Relaxed structures from a DFT study of the reaction N2H4* → NH2NH* + H* on Ru(10-15) precovered with 5.9 C2H5 per nm²

They can include metastable forms and reference structures, such as a clean host or a free molecule. Learned potentials proposed many of the starting structures, and made any amorphous part.

A slab (C16H40Ru80), relaxed in rev-vdW-DF2 with the first 40 atoms held:
136
Lattice="12.5651 0 0 -1.1695 10.7792 0 0 0 25" pbc="T T F"
Ru 6.883 0.747 6
Ru 6.591 3.442 6
Ru 6.299 6.136 6
Ru 6.006 8.831 6
Ru 0.308 0.034 6.134
Ru 0.016 2.728 6.134
Ru -0.276 5.423 6.134
Ru -0.569 8.118 6.134
Ru 4.544 1.856 6.803
Ru 4.252 4.551 6.803
Ru 3.96 7.246 6.803
Ru 3.667 9.941 6.803
Ru 10.535 1.143 6.937
Ru 10.242 3.838 6.937
Ru 9.95 6.533 6.937
Ru 9.657 9.227 6.937
Ru 2.498 0.271 7.607
Ru 2.205 2.966 7.607
Ru 1.913 5.661 7.607
Ru 1.621 8.355 7.607
Ru 8.196 2.252 7.741
Ru 7.903 4.947 7.741
Ru 7.611 7.642 7.741
Ru 7.318 10.337 7.741
Ru 0.159 1.381 8.411
Ru -0.134 4.075 8.411
Ru -0.426 6.77 8.411
Ru -0.718 9.465 8.411
Ru 6.149 0.667 8.544
Ru 5.857 3.362 8.544
Ru 5.564 6.057 8.544
Ru 5.272 8.752 8.544
Ru 10.385 2.49 9.214
Ru 10.092 5.185 9.214
Ru 9.8 7.88 9.214
Ru 9.508 10.574 9.214
Ru 3.81 1.777 9.348
Ru 3.518 4.471 9.348
Ru 3.225 7.166 9.348
Ru 2.933 9.861 9.348
Ru 8.346 0.913 10.012
Ru 8.044 3.593 10.008
Ru 7.772 6.299 10.002
Ru 7.454 8.971 10.02
Ru 1.772 0.194 10.12
Ru 1.461 2.888 10.113
Ru 1.188 5.585 10.126
Ru 0.888 8.273 10.118
Ru 5.985 2.028 10.805
Ru 5.709 4.694 10.79
Ru 5.405 7.396 10.761
Ru 5.113 10.082 10.796
Ru 11.984 1.274 10.922
Ru 11.681 4.017 10.92
Ru 11.403 6.681 10.926
Ru 11.105 9.419 10.932
Ru 3.948 0.454 11.646
Ru 3.61 3.119 11.593
Ru 3.053 8.508 11.616
Ru 9.638 2.421 11.708
Ru 9.341 5.088 11.71
Ru 3.344 5.809 11.664
Ru 9.074 7.793 11.702
Ru 8.746 10.467 11.722
Ru 1.607 1.503 12.313
Ru 1.258 4.248 12.328
Ru 0.96 6.911 12.339
Ru 0.736 9.648 12.322
Ru 7.549 0.815 12.46
Ru 7.281 3.481 12.467
Ru 7.004 6.201 12.453
Ru 6.701 8.965 12.49
Ru 11.873 2.594 13.067
Ru 11.615 5.349 13.135
Ru 11.302 8.095 13.074
Ru 5.08 4.694 13.282
Ru 4.678 7.319 13.284
Ru 4.358 10.047 13.321
Ru 11.166 10.744 13.342
Ru 5.253 1.938 13.394
H 8.816 10.389 13.815
C 7.716 10.137 14.006
H 8.472 0.384 14.272
H 7.336 6.307 14.274
H 2.493 7.64 14.486
H 2.182 3.025 14.563
C 6.258 5.95 14.611
H 2.984 9.28 14.637
C 3.4 8.227 14.748
H -0.136 2.642 14.84
H 4.067 4.333 14.817
C 4.318 3.196 14.904
H 5.78 6.963 14.876
H 11.214 8.159 14.924
C 12.183 1.502 14.983
C 11.337 9.324 15.019
H 5.213 10.479 14.958
C 5.873 0.731 15.134
H 10.26 4.235 15.146
C 10.792 5.198 15.074
H 8.307 8.382 15.146
H 2.901 1.529 15.185
H 10.031 5.993 15.161
C 2.941 2.627 15.26
C 7.702 9.291 15.29
H 6.788 1.313 15.358
H 10.041 1.603 15.447
H 0.919 9.265 15.396
H 0.561 1.246 15.489
H 6.684 8.974 15.558
H 10.405 9.54 15.57
H 4.996 3.172 15.768
H 7.159 4.384 15.825
C -0.015 9.461 15.942
C 11.005 1.442 15.954
C 6.606 5.325 15.971
H 0.057 4.528 16.084
C 11.874 5.334 16.145
H -0.141 6.284 16.059
H 8.113 9.851 16.149
H 4.087 0.051 16.233
C 3.805 7.967 16.198
H 2.643 2.908 16.288
C 5.045 0.562 16.409
H 3.92 6.886 16.374
H 0.054 10.469 16.378
H 10.964 0.47 16.468
H 5.696 5.106 16.549
H 4.751 8.454 16.478
H 7.235 6.001 16.576
H 11.099 2.216 16.737
H -0.066 8.748 16.785
H 4.819 1.531 16.874
H 3.031 8.329 16.9
H 11.432 5.298 17.16
H 4.432 10.752 17.157
